Simulation summary

- GaN(0001), with H on three in four of the top Ga atoms, recoil ejection of N from the surface, momentum imparted along the outward normal to N lying 2.31 Å below the uppermost atom and held to the surface by 4 N-Ga bonds, 1.05 nm² surface cell at 0 K: r²SCAN molecular dynamics (remark: not checked against measurements) outward E_kin of N after escape (estimate for 11.93 eV recoil) 0.14 eV